First-principles data

r2SCAN ΔSCF run on sandwich of non-crystalline HfO₂ between TaN(001) slabs (oxygen content raised by 4.8 atoms per nm²), Ta atom (bonded to 5 N at 1.98 to 2.40 Å and 1 O at 2.23 Å; 2.0 Å from the defect's centre; in the electrode's outer plane) at an O vacancy (2.0 Å into the amorphous HfO2 from the electrode's outer plane) in a stack (remark: atoms' shifts narrowly missed their lab check; one small model of the interface; the stack has a lower, rebuilt form; includes a wider rearrangement of the stack; atoms move off their sites; a lower structure may be missing) finished: difference of the Ta 4f binding energy from that of gaseous TaF5 (the solid's counted from the Fermi level, and the gas's from the vacuum level) = -11.67 eV, core-level Ta 4f binding-energy shift (relative to the mean line inside the electrode without the defect) = 0.19 eV
PBEsol ΔSCF on r2SCAN geometries run on amorphous Al2O3 between TaN(001) electrodes with 4.8 more O per nm², Ta atom (bonded to 1 O at 2.11 Å, 5 N at 2.21 to 2.33 Å and 1 Ta at 2.73 Å; in the electrode's outer plane) in a stack (remark: atoms' shifts narrowly missed their lab check; one small model of the interface; the stack has a lower, rebuilt form) finished: difference of the Ta 4f binding energy from that of gaseous TaF5 (the solid's counted from the Fermi level, and the gas's from the vacuum level) = -11.44 eV, core-level Ta 4f binding-energy shift (relative to the mean line inside the electrode) = -0.16 eV, initial-state part of the Ta 4f shift (relative to the mean line inside the electrode) = -0.18 eV, final-state (screening) part of the Ta 4f shift (relative to the mean line inside the electrode) = 0.02 eV